Computed values

* amorphous SiO2 surface with an OH density of 4.1 nm⁻², reaction O-H* + Ru(C6H6)(chd) → O-Ru(C6H6)(chd·H)* (Ru(C6H6)(chd) = (benzene)(1,3-cyclohexadiene)ruthenium) at a full inhibitor layer of (dimethylamino)trimethylsilane (bound by SiMe3(NMe2) + H* → SiC3H9* + C2H7N; 2.8 per nm²), less one molecule per cell,, lateral cell area 1.45 nm², under 10 Pa of gas: transition-state theory on rev-vdW-DF2//r²SCAN+rVV10 (remark: not checked against measurements; an unconfirmed saddle; one patch of a glass that a learned potential made; the product can fall back, so it assumes a further step that takes 1 s; the slab has a lower form; with estimated vibrations) log10 of net reaction events per site per second at 150 °C, disregarding competing reactions -18.5, log10 of net reaction events per site per second at 250 °C, disregarding competing reactions -17.9, log10 of net reaction events per site per second at 350 °C, disregarding competing reactions -17.4